Computed values

HSE06 gives orthorhombic LaY3Bi4 (space group Cmmm) a computed band gap of 0.0 eV. r2SCAN predicts that tetragonal Ni5CuSb2 (space group I4/mmm) has a permittivity at 633 nm (ε1) of -6.6 and a permittivity at 633 nm (ε2) of 16.